{"formula": "Sc3AgRh2Ge3", "sg": "Amm2", "xc": "PBEsol", "Debye characteristic temperature from elastic data [K]": 391.5}
{"formula": "MgHfAs", "sg": "Fmmm", "xc": "r2SCAN", "Debye characteristic temperature from elastic data [K]": 310.4}
{"formula": "Sc2FeSiGe", "sg": "C2/m", "xc": "PBEsol", "Debye characteristic temperature from elastic data [K]": 504.7}
{"formula": "Ba3LaO4", "sg": "C2/m", "xc": "PBEsol", "Debye characteristic temperature from elastic data [K]": 317.7}
{"formula": "NbPdGe", "sg": "Pnma", "xc": "r2SCAN", "Debye characteristic temperature from elastic data [K]": 350.0}
{"formula": "Sc2TaB2", "sg": "C2/c", "xc": "r2SCAN", "Debye characteristic temperature from elastic data [K]": 404.4}
{"formula": "B3NPAs", "sg": "Cm", "xc": "PBEsol", "Debye characteristic temperature from elastic data [K]": 785.7}
{"formula": "GaAl4P2As3", "sg": "Imm2", "xc": "PET-OMat-S (machine-learned potential)", "Debye characteristic temperature from elastic data [K]": 409.9}
{"formula": "CsPbI2Br", "sg": "Cmc2_1", "xc": "PBEsol", "Debye characteristic temperature from elastic data [K]": 107.4}
{"formula": "LiCdPSe4", "sg": "I-4", "xc": "PBEsol", "Debye characteristic temperature from elastic data [K]": 155.4}
{"formula": "Pd4Cu", "sg": "Fmmm", "xc": "PBEsol", "Debye characteristic temperature from elastic data [K]": 298.3}
{"formula": "ZrTl2Ga", "sg": "Fmmm", "xc": "r2SCAN", "Debye characteristic temperature from elastic data [K]": 233.3}